{"compound": "SrLa4Ti4O15", "space_group": "P-3c1", "method": "r2SCAN", "mass per unit volume [g/cc]": 6.08, "formation energy ΔEcp relative to the most competing phases [meV atom⁻¹]": 9, "cohesion energy [eV/atom]": 6.89}
{"compound": "RbSr10SnSb9", "space_group": "Cc", "method": "r²SCAN+rVV10", "bulk modulus [GPa]": 34}
{"compound": "Hg3TeO6", "space_group": "R-3", "system": "temperature: 300", "method": "Boltzmann equation in PET-MAD, on a structure that the potential relaxed and DFT didn't", "direction-averaged lattice thermal conductivity at 300 K from the phonon BTE with a machine-learning interatomic potential [W/mK]": 4.43, "largest principal value of the lattice thermal conductivity tensor at 300 K (machine learning interatomic potential, phonon BTE) [W/mK]": 4.80, "phonon thermal conductivity κph in the direction where it is lowest, from the Boltzmann equation with an ML potential at 300 K [W/mK]": 3.69, "ratio of κL along the most conductive direction to that along the least conductive at 300 K (Boltzmann transport, ML interatomic potential)": 1.30, "κL,avg (300 K, isotopically pure, BTE, MLIP) [W/mK]": 4.46, "phonon ⟨Γ/ω⟩ at 300 K (MLIP, BTE) [%]": 1.67}
{"compound": "HgAl2SiAs4", "space_group": "P-42m", "method": "r²SCAN+rVV10", "net spin moment [Bohr magnetons per atom]": 0.0}
{"compound": "Pt2Ga2Al", "space_group": "P-3m1", "system": "(11-20) surface", "method": "r2SCAN", "E_vac − EF [eV]": 4.9}
{"compound": "Li2NiOsIr4", "space_group": "Pmm2", "method": "r2SCAN", "net spin moment [Bohr magnetons per atom]": 0.0}
{"compound": "PHF4", "space_group": "P21/c", "method": "r²SCAN+rVV10", "εs": 3}
{"compound": "LiAgSc2S4", "space_group": "Imma", "method": "r²SCAN+rVV10", "mass per unit volume [g/cc]": 3.73, "formation energy ΔEcp relative to the most competing phases [meV atom⁻¹]": 22, "cohesion energy [eV/atom]": 4.91}
{"compound": "Sr3PbO4", "space_group": "R3m", "method": "HSE06", "HSE06 hole complexity factor": 1.5, "mh* in the lightest direction (HSE06) [mₑ]": 0.34, "largest principal hole effective mass (HSE06) [mₑ]": 0.60, "minimum same-k energy spacing between the topmost valence band and the next near the valence band maximum in HSE06 [eV]": 2.61, "assured hole Fermi surface complexity factor (HSE06)": 1.5, "assured hole density-of-states effective mass (HSE06) [mₑ]": 0.63}
{"compound": "Hf2BeB3", "space_group": "Fmmm", "method": "the Boltzmann equation for a metal (on r²SCAN's electron-phonon coupling, with PBEsol's spin-orbit correction)", "conduction-electron mean free path at 300 K calculated with r2SCAN plus any correction for spin-orbit interaction [nm]": 13.8, "phonon contribution to the electrical resistivity at 300 K [uOhm cm]": 11.85, "r2SCAN resistivity of a square wire of width 8 nm at 300 K, including any spin-orbit correction [uOhm cm]": 24.6, "r2SCAN Drude scattering time τ of electrons at 300 K, including any SOC correction [fs]": 18.9, "r2SCAN electrical resistivity anisotropy ratio (max/min, including any SOC correction)": 1.17, "minimum over directions of the phonon-limited resistivity ρ at 300 K (r2SCAN, with SOC correction if any) [uOhm cm]": 10.80}
{"compound": "LiCu2Ge", "space_group": "Fm-3m", "method": "isotropic Eliashberg theory in r²SCAN", "Tc (isotropic Migdal–Eliashberg) [K]": 0.1}
{"compound": "ZnGaRhO4", "space_group": "Imma", "method": "r2SCAN", "ion-clamped dielectric constant (r²SCAN)": 5.12}
{"compound": "AlCrP2O2N4", "space_group": "P21/m", "system": "(10-1) facet", "method": "r2SCAN", "surface energy σ [J/m²]": 2.3}
{"compound": "SrThAsP", "space_group": "I41md", "system": "temperature: 300, grain: 50", "method": "Boltzmann equation in r²SCAN+rVV10", "average lattice thermal conductivity at 300 K from the Boltzmann transport equation with r2SCAN [W/mK]": 7.55, "lattice contribution to the thermal conductivity along the least conducting axis at 300 K, calculated by solving the BTE with the r²SCAN functional [W/mK]": 5.05, "lattice thermal conductivity anisotropy ratio κ_max/κ_min at 300 K (BTE, r2SCAN)": 1.74, "mean relative phonon linewidth at 300 K (BTE, r2SCAN) [%]": 1.36, "proportion of κL due to wave-like phonon tunnelling at 300 K (Boltzmann equation, r2SCAN) [%]": 2.25, "direction-averaged lattice thermal conductivity κL for 50 nm grains at 300 K from dispersion-corrected r2SCAN [W/mK]": 3.4}
{"compound": "Na7As", "space_group": "P4/mmm", "method": "r2SCAN", "formation energy [eV/atom]": -0.2}
{"compound": "Cu2NiGeO4", "space_group": "P2/m", "method": "r²SCAN+U", "bulk modulus [GPa]": 167}
{"compound": "RbMoSbO6", "space_group": "P41", "method": "HSE06", "calculated band gap [eV]": 3.8}
{"compound": "V2CrMnSi", "space_group": "R3m", "method": "r2SCAN", "mass per unit volume [g/cc]": 6.36, "formation energy ΔEcp relative to the most competing phases [meV atom⁻¹]": -5, "cohesion energy [eV/atom]": 4.53}
{"compound": "Na2Pd5AuHg10", "space_group": "Immm", "system": "element: Na", "method": "a learned potential, harmonic, on a structure that the potential relaxed and DFT didn't", "lowest Γ-point optical phonon frequency from a machine-learned potential (negative if imaginary) [1/cm]": 27, "maximum phonon frequency at Γ from a machine-learned interatomic potential (no NAC) [1/cm]": 226, "lowest phonon frequency at cell-doubling wavevectors from a machine-learning potential (negative if imaginary) [1/cm]": 9, "frequency of the most unstable phonon mode with a machine-learned interatomic potential (negative, or 0 if all modes are stable) [1/cm]": 0, "upper limit of the phonon spectrum predicted by an ML potential [1/cm]": 226, "average phonon frequency from a machine-learning interatomic potential [1/cm]": 93}
{"compound": "Sc3ZrN3", "space_group": "Cm", "system": "(31-1) facet", "method": "PBEsol", "surface energy σ [J/m²]": 1.4}
{"compound": "ordered Hf0.5Ti0.5O2", "space_group": "I41/a", "method": "r2SCAN", "εs": 28, "experiment": "Hf0.5Ti0.5O2 (phase not stated): static permittivity 34.6 (ceramic, furnace-cooled (low) form)"}
{"compound": "H2O", "space_group": "C2221", "method": "HSE06+D3", "net spin moment [Bohr magnetons per atom]": 0.0}
{"compound": "moly disulfide (MoS2)", "space_group": "P63/mmc", "system": "carriers: holes", "method": "a model fitted to full electron-phonon transport (PBEsol, on bands fitted to HSE06's)", "optimal orientation-averaged p-type S²σ from a model fitted to full e-ph matrix elements [μW/(cm K²)]": 35}
{"compound": "CaGa2N2", "space_group": "R-3m", "system": "temperature: 300", "method": "PBEsol", "κL along the c axis at 300 K from the phonon BTE with PBEsol [W/mK]": 19.14}